| Formula | System | Functional | Result |
|---|---|---|---|
| encounter complex in the gas-phase protolytic reaction of TaF5 with N2H4 yielding Ta(NH2NH)F4 and HF | multiplicity: singlet | ωB97X-D3(BJ) | ΔS with respect to the free reactants at 298 K and 1 bar -155.2 J/(mol K); net charge of the first reactant fragment from Hirshfeld population analysis -0.29 e |
| prereaction complex for the insertion Al(CH3)2Cl(g) + SiF2(g) → Al(SiF2CH3)(CH3)Cl(g) | multiplicity: singlet | ωB97X-D3(BJ) | ΔS with respect to the free reactants at 298 K and 1 bar -167.8 J/(mol K); length of the additional Al-F bond between the two reactants 1.87 Å; Al-F Mayer bond order (extra bond between the reactants) 0.50; length of the additional Cl-Si bond between the two reactants 2.40 Å; Cl-Si Mayer bond order (extra bond between the reactants) 0.61; net charge of the first reactant fragment from Hirshfeld population analysis 0.03 e |
| post-reaction complex for the gas-phase ligand metathesis IrF6 + Zn(C2H5)2 → Ir(C2H5)F5 + Zn(C2H5)F | multiplicity = 4 | ωB97X-D3(BJ) | ΔS with respect to the free reactants at 298 K and 1 bar -124.2 J/(mol K); length of the shorter additional bond between the reactants (F-Zn) 1.90 Å; F–Zn Mayer bond order (shorter extra bond linking the reactants) 0.52; length of the longer additional bond between the reactants (F-Zn) 2.08 Å; MBO(F–Zn) for the longer additional inter-reactant bond 0.28; net charge of the first reactant fragment from Hirshfeld population analysis -0.79 e |
| pre-reaction complex of the gas-phase ligand exchange TiF4 + Al(C2H5)3 → Ti(C2H5)F3 + Al(C2H5)2F | multiplicity: singlet | ωB97X-D3(BJ) | ΔS with respect to the free reactants at 298 K and 1 bar -140.4 J/(mol K); net charge of the first reactant fragment from Hirshfeld population analysis 0.15 e |
| the reactant complex of the gas-phase reaction Si(CH3)3(OCH3) + Si(NH2)(OSiH3)3 → Si(CH3)3(NHSi(OSiH3)3) + CH3OH | singlet; second reactant: a molecular model of an amino group on oxide; surface modeled: silicon oxynitride | ωB97X-D3(BJ) | ΔS with respect to the free reactants at 298 K and 1 bar -199.6 J/(mol K); net charge of the first reactant fragment from Hirshfeld population analysis 0.10 e |
| the product complex of the gas-phase protolysis Mo(CH2CHCH2)Cp(CO)2 + HI → MoCpI(CO)2 + CH3CHCH2 | singlet | ωB97X-D3(BJ) | ΔS with respect to the free reactants at 298 K and 1 bar -145.3 J/(mol K); net charge of the first reactant fragment from Hirshfeld population analysis 0.23 e |
| product complex for the gas-phase protonolysis reaction IrF6 + HCOOH → Ir(HCOO)F5 + HF | multiplicity = 4 | ωB97X-D3(BJ) | ΔS with respect to the free reactants at 298 K and 1 bar -119.7 J/(mol K); net charge of the first reactant fragment from Hirshfeld population analysis -0.44 e; α minus β electron population on the first reactant's atoms 2.00 |
| intermediate of the gas-phase ligand exchange Rh(cod)Cp + AlH3 → RhH(cod) + AlH2Cp | singlet, with both the old and the new bonds; cod: 1,5-cyclooctadiene | ωB97X-D3(BJ) | ΔS with respect to the free reactants at 298 K and 1 bar -152.6 J/(mol K); length of the additional Rh-Al bond between the two reactants 2.60 Å; Rh-Al Mayer bond order (extra bond between the reactants) 0.42; net charge of the first reactant fragment from Hirshfeld population analysis 0.19 e |
| product complex of the gas-phase protolysis Ru(EtCp)(dmpd) + HCl → Ru(EtCp)Cl + Hdmpd | singlet; Hdmpd: 2,4-dimethyl-1,3-pentadiene, dmpd: 2,4-dimethylpentadienyl | ωB97X-D3(BJ) | ΔS with respect to the free reactants at 298 K and 1 bar -144.8 J/(mol K); net charge of the first reactant fragment from Hirshfeld population analysis 0.29 e |
| product complex of the gas-phase ligand exchange Hf(N(CH3)2)4 + AlH3 → HfH(N(CH3)2)3 + AlH2(N(CH3)2) | multiplicity: singlet | ωB97X-D3(BJ) | ΔS with respect to the free reactants at 298 K and 1 bar -181.6 J/(mol K); length of the additional N-Al bond between the two reactants 1.92 Å; N-Al Mayer bond order (extra bond between the reactants) 0.65; net charge of the first reactant fragment from Hirshfeld population analysis 0.23 e |
| pre-reaction complex of the gas-phase ligand exchange In(CH3)3 + AlH(CH3)2 → InH(CH3)2 + Al(CH3)3 | multiplicity: singlet | ωB97X-D3(BJ) | ΔS with respect to the free reactants at 298 K and 1 bar -200.6 J/(mol K); length of the additional In-Al bond between the two reactants 2.72 Å; In-Al Mayer bond order (extra bond between the reactants) 0.18; length of the additional In-C bond between the two reactants 2.39 Å; In-C Mayer bond order (extra bond between the reactants) 0.44; net charge of the first reactant fragment from Hirshfeld population analysis 0.13 e |
| the reactant complex of the gas-phase reaction WCl5 + Si(OOH)(OSiH3)3 → W(OOSi(OSiH3)3)Cl4 + HCl | doublet; second reactant: a molecular model of a hydroperoxide; surface modeled: silica | ωB97X-D3(BJ) | ΔS with respect to the free reactants at 298 K and 1 bar -211.3 J/(mol K); length of the additional W-O bond between the two reactants 2.20 Å; W-O Mayer bond order (extra bond between the reactants) 0.34; net charge of the first reactant fragment from Hirshfeld population analysis -0.06 e; α minus β electron population on the first reactant's atoms 0.97 |